Mn substituting for Al at the Σ3 (112)[1-10] symmetric tilt grain boundary in CsCl-type NiAl, 4.98 solute atoms per nm² by DFT-LDA → Mn solute magnetic moment 3.00 μB
Mn solute at the fcc Cu Σ3 (111)[1-10] STGB (coherent twin), substituting for Cu, 6.02 solute atoms per nm² by DFT-LDA (remark: the solute's site lies off the boundary plane) → Mn solute magnetic moment 3.21 μB
Mn-doped Σ19 (116)[1-10] symmetric tilt grain boundary of bcc Mo, substituting for Mo, 3.27 solute atoms per nm² by DFT (PBEsol) (remark: the functionals differ on the solute's moment) → Mn solute magnetic moment 0.00 μB
Mn substituting for Al at the (211) twin boundary in θ-CuAl2, 1.36 solute atoms per nm² by DFT-LDA (remark: may include another fault beside the boundary) → Mn solute magnetic moment 2.90 μB
Mn at the (10-12)[1-210] symmetric tilt boundary in hexagonal close-packed Ru, substituting for Ru, 2.92 solute atoms per nm² by r2SCAN meta-GGA (remark: the functionals differ on the solute's moment) → Mn solute magnetic moment 2.76 μB